First-principles data

B1 PbSe, substitutional arsenic on the selenium site (AsSe), under the most favourable growth conditions for the dopant, Δμ_As = 0 eV and Δμ_Se = -1.16 eV relative to the elemental phases by r²SCAN+rVV10 with HSE06 band edges (remark: not checked against measurements) -> formation energy (charge -1, Fermi level at VBM) 0.53 eV, formation energy with the Fermi level at midgap 0.17 eV
diamond cubic Si, substitutional sodium atom (NaSi), under the most favourable growth conditions for the dopant, Δμ_Na = -0.14 eV and Δμ_Si = 0 eV relative to the elemental phases by r²SCAN with HSE06 band edges (remark: not converged with the cell's size; the defect may not keep this charge in a larger cell; not checked against measurements) -> formation energy (charge +2, Fermi level at VBM) 3.62 eV